Computed values

Within r2SCAN meta-GGA, a Zn atom (bonded to 4 O; to 5 O without the defect; 2.45 Å from the defect) at an O vacancy (charge +2; the missing O was bonded to 1 In, 1 Ga and 2 Zn; nearest metals In at 2.3 Å, Zn at 2.4 Å, Zn at 2.5 Å, Ga at 2.8 Å and Zn at 3.4 Å) in low-density a-InGaZnO$_{4}$ (ρ = 5.24 g/cm³) (remark: not checked against measurements; a learned potential made the glass; without the cell's charged background, about 0.2 eV higher per unit of positive charge; with the core hole its sign may differ) is found to have an initial-state Zn 1s binding energy relative to the average for zinc in the defect-free film of 0.61 eV and an initial-state chemical shift of the Zn 1s XPS binding energy from the same atom's defect-free value of 0.39 eV. Within r2SCAN+rVV10, the reaction O-WF5* + H → O-WF4* + HF (ligand's removal by a hydrogen atom; following O-H* + WF6 → O-WF5* + HF; the grafted W is bonded to one O of the surface) on OH-terminated α-cristobalite SiO$_{2}$(101) with 4.9 OH nm⁻² as single silanols (1.63 nm² cell) (remark: not checked against measurements) is found to have an energy of reaction ΔE$_{r}$ (reactants and products both separated) of -0.92 eV, a reaction energy ΔE at the best site sampled, with reactants and products at infinite separation of -1.08 eV, an energy of reaction with all products still adsorbed, relative to the isolated reactants of -1.07 eV and a ΔE for desorption of the volatile product of 0.16 eV. The reaction SnH2* → Sn* + H2(g) (elimination from an adsorbed fragment; the group's H leaves with one of its own H atoms) bridging neighbouring atoms of two dimers in one row (Ge and Ge) on otherwise clean Si(001)-(2×1) with a Ge top layer (2.36 nm² cell) was studied in rev-vdW-DF2//r2SCAN+rVV10 (remark: not checked against measurements; the surface rearranged as it relaxed), where its forward barrier from the beginning of the reaction path equals 0.79 eV and its E$_{b}$,rev referenced to the adsorbed products equals 1.10 eV. Within r2SCAN+rVV10, the band of the skeletal bend at N bonded to two C and Hf (mixed with the rock of CH3 bonded to C; antisymmetric Hf-N stretch of N bonded to two C and Hf; one mode per cell) at the reacting site after the step N-H* + Hf(NEtMe)4 → N-Hf(NEtMe)3* + HNEtMe on AlN(10-10) surface with each top-layer Al capped by one NH$_{2}$ and each top-layer N by one H (0.9 nm² cell) (remark: not checked against measurements; noisy force constants; the product may have lower forms) is found to have an integrated IR absorption intensity per cell, polarised along the surface normal of 0.1 km/mol. thermal ALD of Ru on Ru(0001) from Ru(EtCp)2, then O3 (doses: 10 Pa for 2 s then 100 Pa for 10 s, with 5 s purges) was studied in a mean-field microkinetic model on r2SCAN+rVV10//rev-vdW-DF2 (worse than guessing on published processes) (remark: this model missed its lab check; the model has no sink for the precursor's carbon, so any that stays limits growth), where its lower limit of the ALD temperature window (scanned from 50 to 400 °C) equals 350 °C. CH$_{3}$NH$_{2}$_ads → CH$_{2}$NH$_{2}$_ads + H_ads on silicon-terminated Mo$_{3}$Si(110) was studied in optB88-vdW//rev-vdW-DF2 (remark: the same calculation in rev-vdW-DF2 missed its lab check), where its energy barrier for the surface reaction from the adsorbed initial state equals 1.55 eV and its energy of the activated complex relative to the reactant in the gas phase equals 0.25 eV. Within one-shot HSE06 on r2SCAN+rVV10 orbitals and geometries, a slab model of the orthorhombic Pca21 HfO$_{2}$ (111) surface (free-standing, 8 cation layers) (polar axis c, with 1 × (OH⁻ added on the positive face and H⁺ added on the negative face) per 45 Å² cell) (remark: not checked against measurements; sensitive to the arrangement of H; the k-mesh can miss a band edge) is found to have an ionisation potential at the positive polar surface of 7.29 eV, an ionisation potential at the negatively polarised face of 6.59 eV, an EA (positive polar face) of 1.77 eV, an E$_{ea}$ (negatively polarised face) of 1.07 eV and a theoretical band-gap energy (counting any surface states) of 5.5 eV. single Ag atom on free-standing monolayer 1H-WSe$_{2}$ with a V_WSe3 vacancy complex (one W and three neighbouring Se, cut from the upper face) was studied in r2SCAN+rVV10 (remark: not checked against measurements; leaving the opening costs more), where its crossing barrier from the upper face to the lower face, with the landed adatom as initial state equals 0.24 eV and its E$_{b}$(bottom→top) through the sheet, referenced to the landing site equals 0.15 eV.